Relaxed structures from a DFT study of one Zr atom on free-standing monolayer 1T-TiS2 with two S vacancies, one in each face and as close as they can be

They can include metastable forms and reference structures, such as a clean host or a free molecule. Learned potentials proposed many of the starting structures, and made any amorphous part.

A slab (S30Ti16Zr, net moment 2 μB), relaxed in r2SCAN+rVV10:
47
Lattice="13.645 0 0 -6.8225 11.8169 0 0 0 17" pbc="T T F"
S 11.121 2.779 6.404
S 7.419 2.664 6.675
S 0.99 2.773 6.708
S 4.329 2.564 6.885
S -0.756 5.603 6.901
S 9.29 5.66 6.98
S 2.622 5.59 7.14
S 5.899 5.55 7.089
S -2.596 8.495 7.233
S -0.748 11.214 7.194
S 0.981 8.453 7.29
S 4.33 8.455 7.537
S 7.569 8.506 7.512
Ti 9.322 1.918 7.667
S -5.603 11.705 7.673
S 3.826 11.72 7.731
Zr 12.783 1.447 7.84
Ti -2.53 4.629 8.119
Ti 2.663 1.779 8.183
Ti 6.022 1.514 8.341
Ti 7.607 4.503 8.34
Ti 0.834 4.478 8.35
Ti 4.301 4.49 8.517
Ti -0.851 7.292 8.542
Ti -4.215 7.374 8.636
Ti 2.51 7.283 8.756
Ti 0.738 10.219 8.786
Ti -2.291 10.257 8.752
Ti 5.969 7.16 8.865
Ti 7.575 9.987 9.239
Ti 4.365 9.927 9.271
S 8.103 0.647 9.547
S 9.487 3.389 9.507
S -1.012 3.218 9.583
S 4.127 0.582 9.657
S 2.465 3.374 9.794
S 6.046 3.373 9.813
Ti 10.591 1.272 9.887
S -2.529 6.276 9.897
S 7.795 6.181 10.03
S 0.778 6.289 10.003
S 5.804 11.808 10.128
S 4.184 6.186 10.152
S -4.149 9.339 10.208
S -0.815 9.282 10.202
S 2.492 9.3 10.333
S 5.995 8.866 10.596

A slab (S30Ti16Zr, net moment 2 μB), relaxed in r2SCAN+rVV10:
47
Lattice="13.645 0 0 -6.8225 11.8169 0 0 0 17" pbc="T T F"
S -4.139 11.237 6.742
S 4.331 2.498 6.784
S -0.733 11.344 6.843
S 7.733 2.522 6.882
S 5.944 5.412 6.94
S -2.514 8.308 6.866
S 7.681 8.35 6.859
S 0.852 8.375 6.949
S 2.456 5.38 7.019
S 9.393 5.424 6.971
S 4.276 8.391 6.996
S 2.655 11.245 7.047
Zr 11.791 0.24 7.141
S -0.803 5.388 7.108
S 11.216 2.604 7.152
Ti 2.906 1.369 8.133
S 0.446 0.761 8.182
Ti -5.692 10.127 8.229
Ti -2.383 10.335 8.171
Ti 6.063 1.517 8.28
Ti 4.258 4.455 8.348
Ti -4.215 7.32 8.329
Ti 9.203 1.598 8.433
Ti 7.653 4.473 8.397
Ti 2.492 7.347 8.371
Ti 5.979 7.296 8.401
Ti -0.873 7.534 8.354
Ti 0.856 10.352 8.387
Ti -2.571 4.652 8.554
Ti 0.838 4.781 8.676
Ti 4.045 9.917 8.713
Ti 12.428 2.066 9.123
S 2.426 3.227 9.553
S 6.129 9.481 9.648
S 11.081 0.349 9.685
S 4.294 0.47 9.66
S -4.195 9.417 9.703
S 7.641 0.505 9.801
S 5.933 3.44 9.751
S 4.266 6.364 9.791
S 7.693 6.44 9.796
S -0.898 9.414 9.776
S 9.343 3.487 9.854
S -2.603 6.614 9.875
S 0.833 6.606 9.965
S 2.324 9.238 9.983
S -0.913 3.974 10.258

A slab (S30Ti16Zr), relaxed in r2SCAN+rVV10:
47
Lattice="13.645 0 0 -6.8225 11.8169 0 0 0 17" pbc="T T F"
S 10.653 2.779 6.739
S 4.464 2.603 7.011
S 7.494 2.582 7.025
S 9.208 5.567 7.119
S -0.879 5.48 7.151
S 2.555 5.452 7.194
S 5.923 5.488 7.212
S -2.605 8.372 7.207
S -0.827 11.307 7.201
S 0.959 2.392 7.318
S 4.258 8.332 7.337
S 7.582 8.345 7.301
S 0.863 8.401 7.255
S -4.464 11.247 7.343
S 2.806 11.336 7.45
Ti -1.199 2.097 7.892
Ti 3.014 1.452 8.282
Ti 9.076 1.679 8.319
Ti 10.885 4.563 8.447
Ti 6.024 1.524 8.618
Ti 4.257 4.431 8.602
Ti 7.55 4.532 8.632
Ti 0.829 4.651 8.561
Ti -0.896 7.445 8.603
Ti -2.511 10.307 8.599
Ti 0.82 10.374 8.649
Ti 2.474 7.324 8.715
Ti 9.394 7.306 8.686
S 12.757 0 8.822
Ti 5.894 7.226 8.831
Ti 7.715 9.998 8.778
Ti 4.184 9.981 8.864
Zr 0.709 1.732 9.868
S 2.572 3.326 9.945
S -1.048 3.415 9.86
S 9.374 3.391 9.893
S 4.22 0.5 10.006
S 7.741 0.571 9.974
S 5.954 3.451 10.047
S -2.577 6.404 10.031
S 4.179 6.304 10.148
S 7.701 6.345 10.141
S 0.759 6.382 10.113
S -4.254 9.349 10.146
S -0.842 9.385 10.052
S 2.49 9.319 10.209
S 5.975 9.216 10.261

A slab (S30Ti16Zr), relaxed in r2SCAN+rVV10:
47
Lattice="13.645 0 0 -6.8225 11.8169 0 0 0 17" pbc="T T F"
S 7.744 8.053 6.372
S -4.001 11.363 6.379
S 4.487 2.469 6.545
S 6.028 5.179 6.536
S 9.432 5.279 6.702
S 2.571 5.387 6.694
S -2.464 8.261 6.674
S -0.736 11.289 6.698
S 0.873 2.347 6.786
S 7.723 2.366 6.764
S 10.965 2.453 6.771
S -0.843 5.318 6.801
S 0.881 8.32 6.761
S 4.32 8.43 6.83
S 2.501 11.337 6.79
Ti -5.453 9.994 7.395
S 6.17 11.013 7.437
Ti 2.889 1.586 7.807
Ti 6.005 7.004 7.818
Ti 9.463 7.2 8.031
Ti -2.391 10.293 8.034
Ti 0.983 4.449 8.112
Ti 4.35 4.36 8.112
Ti -0.819 7.303 8.127
Ti 6.099 1.431 8.194
Zr 12.62 1.556 8.193
Ti 7.752 4.288 8.155
Ti 2.596 7.335 8.152
Ti 0.783 10.254 8.216
Ti 3.952 10.356 8.176
Ti 11.043 4.44 8.269
Ti 9.317 1.453 8.361
S -4.413 9.393 9.286
S 4.181 0.446 9.411
S 2.619 3.289 9.447
S 4.388 6.369 9.448
S 7.617 6.445 9.413
S 5.964 3.385 9.572
S 0.924 6.339 9.568
S -2.57 6.416 9.604
S -0.906 9.269 9.582
S 2.543 9.254 9.647
S 7.607 0.414 9.699
S 9.262 3.495 9.742
S 11.02 0.3 9.842
S -0.722 3.494 9.791
Ti 11.051 2.45 10.628
